According to rVV10, ordered SnTe0.25S1.75 in No. 156 (+3% biaxial strain in the (0001) plane, other dimensions held) (remark: without LO-TO splitting) has a top optical phonon of 278 cm-1.
At the HISS level, epsilon-plutonium (remark: not the ground state) shows a density of states within about 0.2 eV of the Fermi level of 1.455 states/eV per atom, a spin polarisation near the Fermi level of 63.38 % and a largest spin moment on one atom of 5.242 μB.